Simulation summary

Zr2CCl2 (space group P-3m1) by r2SCAN+D4 => net magnetic moment μ 0.00 Bohr magnetons per atom
CuLiO2 (space group C2/m) by r2SCAN+U => net magnetic moment μ 0.00 Bohr magnetons per atom
BeZn3S4 (space group P-43m) by r²SCAN => net magnetic moment μ 0.00 Bohr magnetons per atom
YSeS (space group P21/c) by r²SCAN => net magnetic moment μ 0.00 Bohr magnetons per atom
Lu4Cu3ZnSn4 (space group P-43m) by r²SCAN => net magnetic moment μ 0.00 Bohr magnetons per atom
MoReO6 (space group Fm-3m) by r2SCAN+U => net magnetic moment μ 0.00 Bohr magnetons per atom
AlFe2Ge2 (space group P3m1) by r2SCAN+rVV10 => net magnetic moment μ 0.00 Bohr magnetons per atom
delta-InNi (space group Pm-3m) by r²SCAN => net magnetic moment μ 0.00 Bohr magnetons per atom
MoO2F (space group P63/m) by r2SCAN+U (remark: the magnetic order is undecided) => net magnetic moment μ 0.08 Bohr magnetons per atom
SnZnTl2Te4 (space group I-42m) by r2SCAN+rVV10 => net magnetic moment μ 0.00 Bohr magnetons per atom
Al4RhSrGe2 (space group P4/mmm) by r²SCAN => net magnetic moment μ 0.00 Bohr magnetons per atom
Be3SiS5 (space group C2221) by r2SCAN+rVV10 => net magnetic moment μ 0.00 Bohr magnetons per atom
Ta7AlN8 (space group Fm-3m) by r²SCAN => net magnetic moment μ 0.00 Bohr magnetons per atom
ilmenite KSbO3 by r2SCAN+rVV10 => net magnetic moment μ 0.00 Bohr magnetons per atom
PbLiAt3 (space group P3m1) by r2SCAN+rVV10 => net magnetic moment μ 0.00 Bohr magnetons per atom
LiCrSe2O6 (space group P3) by r2SCAN+U (remark: the magnetic order is undecided) => net magnetic moment μ 0.10 Bohr magnetons per atom